Formula & System & Theory & Remark & ¹⁷O QCC (C_Q) [MHz] \\
\hline
amorphous InGaZnO₄ cooled from the melt at 270 K/ps & O atom (bonded to 2 Ga and 1 Zn; 3.44 Å from the defect) at interstitial H (charge -1; as a hydroxyl; nearest metals In at 2.7 Å, In at 2.8 Å, Ga at 3.2 Å, In at 3.5 Å and Zn at 3.5 Å) & HSE06 on r2SCAN geometries & such values missed their lab check; a learned potential made the glass; it may ionize in a larger cell; metals trap two of the electrons, and in HSE06 such forms are almost never as stable as charge +1 & 5.24 \\